Simulation summary

Compound; System; Method; Remark; Result
amorphous indium gallium zinc oxide with an atomic ratio of In:Ga:Zn = 2:1:1; "Ga atom (neighbours O at 1.85, 1.92, 1.92 and 1.95 Å; H at 1.90 Å; nearest metal In at 2.99 Å; 1.9 Å from the defect) at interstitial H (charge -1; as H on metal; nearest metals Ga at 1.9 Å, In at 2.0 Å, Zn at 2.5 Å, In at 3.0 Å and In at 3.1 Å)"; r2SCAN; "not checked against measurements; a learned potential made the glass; usually not the lowest form at this charge; without the cell's charged background, about 0.2 eV higher per unit of positive charge; with the core hole its sign may differ"; "initial-state contribution to the Ga 1s binding energy shift from the average over Ga atoms in the defect-free film 0.28 eV; initial-state ΔBE(Ga 1s) vs. the same atom without the defect -0.18 eV"
the reaction Ru(EtCp)(dmpd)* → Ru(CH3C(CH)CHC(CH2)CH3)(EtCp)* + H* on Ru(0001) precovered with 10.1 H per nm²; 1.59 nm² cell, dmpd: 2,4-dimethylpentadienyl; r2SCAN+rVV10//rev-vdW-DF2; "the same calculation in rev-vdW-DF2 missed its lab check on clean surfaces' barriers; the search may have missed a lower arrangement of the layer"; "ETS − EIS, with the adsorbed reactant as initial state 0.56 eV; ETS(covered) − ETS(clean), both relative to the gas phase 0.49 eV"